DFT results

r2SCAN+rVV10 run on Ga/Cu(100) (single adatom) finished: adatom–surface-atom exchange energy = 0.274 eV
r2SCAN+rVV10 run on a single Pt adatom on Ag(110) (remark: the adatom is metastable, as it's lower once it enters or rearranges the surface) finished: adatom–surface-atom exchange energy = -0.417 eV
r2SCAN+rVV10 run on a single Cr adatom on W(100) (remark: functionals disagree on its spin; the slab's magnetism may be an artefact) finished: adatom–surface-atom exchange energy = 0.120 eV
DFT-PBEsol run on isolated titanium adatom on the (111) surface of platinum subjected to 3% tensile biaxial strain finished: adatom–surface-atom exchange energy = -0.342 eV